Within DFT (r2SCAN), the recoil ejection of Si(OH) from the surface of Si(111), with one OH on each top Si atom (kick along the outward normal to the group Si(OH) as a whole, which has 3 Si-Si bonds to the surface and whose Si lies 2.15 Å below the highest atom, 1.15 nm² cell at 0 K) (remark: this method missed its lab check on differences between elements' cohesive energies) is found to have an unrelaxed removal energy of neutral Si(OH) (all atoms fixed) of 6.11 eV.